Li3Te2 (P4mm, No. 99) / SevenNet-0 (machine-learned potential) (remark: without LO-TO splitting) / ω_max(Γ): 343 cm^-1